First-principles data

D022 ZrAl3 in I4/mmm / OFR2 / volume 17.2 Å³ per atom
Pd₂CoW₂Si₄ in No. 156 / r²SCAN / density of states within about 0.2 eV of the Fermi level 0.581 states/eV per atom
CO₂-III in No. 64, at 6 GPa / LMBJ / hole mass (harmonic mean over directions) 3.073 m_e
Pb₃Cd₅S₇Te in No. 8 / r²SCAN / onset of strong absorption (10 per μm) 2.519 eV / reflectance at 589 nm 26.55 % / refractive index at 589 nm 3.126 / extinction coefficient at 589 nm 0.041 / refractive index at 193 nm 1.685 / extinction coefficient at 193 nm 1.772
Fe3CoNi4 in P4/mmm / SevenNet-l3i5 (machine-learned potential) / shear modulus (Hill average) 83.40 GPa / Young's modulus (Hill average) 221.0 GPa / elastic constant C11 334.6 GPa / elastic constant C12 92.71 GPa / elastic constant C13 188.8 GPa / elastic constant C33 299.0 GPa
Zn₂TlCsP₂ in No. 164 / PBEsol / bulk modulus 44 GPa
BeK2F4 in I-42m / optB88-vdW (remark: doubtful: it includes the strain energy of another functional's geometry) / energy of formation -3.17 eV per atom
Zn₄NbTi in No. 216, -1.5% biaxial strain in the (001) plane / PBEsol / density of states within about 0.2 eV of the Fermi level 1.080 states/eV per atom / energy relative to the unstrained cell 6.169 meV/atom / mean in-plane stress, positive in tension -4.307 GPa
Ir₅Ta₄P₅ in No. 82, at 2 GPa / HSE06 / volume 17.5 Å³ per atom
SnPt2S3Se3 in P3m1, -2.4% biaxial strain in the (0001) plane, other dimensions held / LDA / calculated band gap 0.46 eV
ZnYPSe in No. 166 / HSE06+D3 / density 4.718 g/cm³ / mean distance to the nearest neighbour 2.581 Å / lattice constant a 4.049 Å / lattice constant c 39.30 Å / mean distance from the Se site to its 3 nearest neighbours 2.720 Å
In2AsSb in F-43m / SCAN (remark: doubtful: it includes the strain energy of another functional's geometry) / energy relative to the R3m order 0.033 meV/atom
Sb₅Ga₃As₈ in No. 25 / PBEsol / calculated band gap 0.00 eV
FeLaSe₃ in No. 62 / PBEsol / density 6.714 g/cm³ / mean distance to the nearest neighbour 2.576 Å / lattice constant a 7.277 Å / lattice constant b 9.580 Å / lattice constant c 6.126 Å / mean distance from the Se site to its 2 nearest neighbours 2.484 Å
GaBiSe2 in R-3m / LDA / bulk modulus 49 GPa
PbTlI₃ in No. 63 / LDA (remark: doubtful: it includes the strain energy of another functional's geometry) / energy of formation -0.86 eV per atom
AlAsS₄ in No. 82 / SCAN+rVV10 / volume 23.3 Å³ per atom
FeSe₄ in No. 12 / r²SCAN / density 6.061 g/cm³ / mean distance to the nearest neighbour 2.354 Å / lattice constant a 11.56 Å / lattice constant b 3.640 Å / lattice constant c 4.948 Å / β of the conventional cell 101.9 °
ZrICl in No. 2 / r2SCAN+D3(BJ) / energy of formation -1.62 eV per atom
HfPd2Cu in Pmmn / PET-MAD-S 1.6 (machine-learned potential) (remark: without LO-TO splitting) / top optical phonon 198 cm⁻¹
half-Heusler BiNiEr / HSE06 / net moment 1.00 μB per atom
LiH₃N₃C₃Se₃Cl in No. 160, at 8 GPa / HSE06+D3 / calculated band gap 1.42 eV
GaIn₇Te₃Se₅ in No. 156, +3% biaxial strain in the (0001) plane, other dimensions held / HSE06+D3 / mean distance to the nearest neighbour 2.722 Å / shortest distance from Ga to its first shell of neighbours 2.619 Å / longest distance from Ga to its first shell of neighbours 2.645 Å
Ni3Fe in Pmmn, -3% biaxial strain in the (001) plane, other dimensions held / HSE06 / calculated band gap 0.00 eV
Pt₆MnCr in No. 123 / GAM / net moment 0.91 μB per atom
RbPb2F5 in I4/mmm / rev-vdW-DF2 (remark: doubtful) / lattice constant c 13.58 Å
PdTe2 in P-3m1, +0.75% shear strain between [0001] and [1-100] / MACE-MPA-0 (machine-learned potential) / energy relative to the unstrained cell 0.079 meV/atom / shear stress 0.129 GPa
Li2UF8 in I4/mmm / PBEsol / volume 12.4 Å³ per atom
CdAg₂SiS₄ in No. 121 / MN15-L / mean electron mass 0.24 electron masses
Cu₄Pt₃Ta₃ in No. 156 / LDA (remark: doubtful: it includes the strain energy of another functional's geometry) / energy of formation 0.04 eV per atom
Cu₃AgCo in No. 160, -2% biaxial strain in the (0001) plane / PBEsol+DMFT / calculated band gap 0.00 eV
Cu₃LaAs₂ in No. 164 / PET-OMat-S (machine-learned potential) / volume 17.5 Å³ per atom